Simulation summary

We ran EAM (force field) on Pt5Pd (C2/m) and found that its volume per atom is 15 Å3/atom.
We ran DFT (LDA) on WIrCu4 (F-43m) and found that its volume per atom is 12 Å3/atom.
We ran PET-OMat-S (machine-learned potential) on Ag3Pt5 (Amm2) (+1% isotropic strain within the (001) plane) and found that its volume per atom is 16 Å3/atom.
We ran DFT (PBEsol) on PbCdAg2O4 (P2/m) (remark: doubtful: it relaxed to a cell whose proportions differ from the given one's by over 8%) and found that its volume per atom is 14 Å3/atom.